Calculated properties

Mg₆ZnO₇ in I4/mmm, no. 139
functional: r2SCAN meta-GGA
lattice constant a: 2.976 Å
lattice constant c: 29.46 Å

Mg₂Au₄CuSn(101̄0) in R3̄m, no. 166, t_film = 5.3 Å
functional: DFT (PBEsol)
work function: 4.5 eV

CaPtGa₂(001) in Cmcm, no. 63, t_film = 3.5 Å
functional: HSE06 hybrid DFT
remark: doubtful
work function: 3.4 eV

Mn₄FeRh₇Si₄ in P4̄3m, no. 215
functional: r2SCAN meta-GGA
remark: doubtful: it includes the strain energy of another functional's geometry
formation energy: -0.7 eV per atom